Simulation summary

PW91 predicts that a L21 AlAu₂Mn(110) slab (slab thickness = 9.0 Å) has an electron work function of 4.4 eV.
PBE gives a CoAuAs₂(112̄0) slab (space group P3̄m1) (slab thickness = 5.8 Å) an electron work function of 4.9 eV.
PBEsol gives a (110) slab of WSi₂ (around 9 angstroms thick, outermost tungsten swapped out for molybdenum) an electron work function of 4.3 eV.
BLYP predicts that a rocksalt ScC(001) slab (slab thickness = 4.6 Å) has an electron work function of 4.0 eV.
PBEsol predicts that a CrTiN₂(110) slab (space group P4/mmm) (slab thickness = 4.2 Å) has an electron work function of 3.4 eV.
r2SCAN predicts that the (010) surface of YCoC2 (space group Amm2) (6.8 Å film) has an electron work function of 4.0 eV.
HSE06 gives a two-dimensional crystal of GeSb₂SeTe₃ (space group R3m) (2L) (remark: doubtful: the step to a band edge, which was taken from another method's bands, may not hold here) an electron work function of 4.1 eV.
revPBE predicts that a Sn₂HfCdAu₂(112̄0) slab (space group R3m) (slab thickness = 9.2 Å) has an electron work function of 4.1 eV.
PBEsol gives a MnMo(010) slab (space group Cmmm) (slab thickness = 4.2 Å) an electron work function of 4.6 eV.
LDA gives a two-dimensional crystal of SnZrSe₂S₂ (space group P2/m) (3L) (remark: doubtful) an electron work function of 6.2 eV.
PBEsol predicts that a SrSi₂(001) slab (space group P4₁32) (slab thickness = 4.9 Å) has an electron work function of 3.4 eV.
PBEsol predicts that an Al₆Ni₃CoRu₂(010) slab (space group Cmmm) (slab thickness = 18.7 Å) has an electron work function of 4.8 eV.
optB88-vdW gives the (100) surface of Co2GeSi (space group P21) (8.9 Å film) an electron work function of 4.7 eV.
PBEsol gives a MnCo₃(111) slab (space group Pm3̄m) (slab thickness = 3.9 Å) (remark: doubtful) an electron work function of 5.3 eV.
SCAN predicts that a two-dimensional crystal of HfTe₂ (space group P3̄m1) (2L) has an electron work function of 4.8 eV.
r2SCAN gives a rutile VO₂(100) slab (slab thickness = 9.1 Å) an electron work function of 5.7 eV. Measurements on VO2 (P21/c) find a work function of 4.81 eV.
rev-vdW-DF2 gives a δ-SnAu(112̄0) slab (space group P6₃/mmc) (slab thickness = 8.6 Å) an electron work function of 4.6 eV.
PW91 predicts that the (001) surface of Ni3Sn2 (space group Pnma) (16.4 Å film) has an electron work function of 4.4 eV.
PBE predicts that a PdPtSi₂(010) slab (space group Pmc2₁) (slab thickness = 6.1 Å) has an electron work function of 4.9 eV.
PBEsol predicts that a CuCa₂O₃(010) slab (space group Immm) (slab thickness = 3.8 Å) has an electron work function of 4.1 eV.
LDA predicts that a Pt₃S₂Se₄(010) slab (space group C2/m) (slab thickness = 11.1 Å) has an electron work function of 5.4 eV.
PBE gives a NbHfC₂(112̄0) slab (space group R3̄m) (slab thickness = 8.0 Å) an electron work function of 3.6 eV.
PBEsol gives a PbPd₂Y₂(100) slab (space group P4/mbm) (slab thickness = 3.9 Å) an electron work function of 3.5 eV.
PBE gives the (100) surface of InSb (space group Imm2) (11.2 Å film) an electron work function of 4.1 eV. Experiment gives InSb (zincblende, F-43m) a work function of 4.8 eV (300 K).